Calculated properties

orthorhombic LaLu5IrTe2 in Amm2
functional: optPBE-vdW
remark: doubtful: the cell and its end members may not have kept one structure
ΔE_mix vs. P-62m La6IrTe2 and P-62m Lu6IrTe2: 50.75 meV atom⁻¹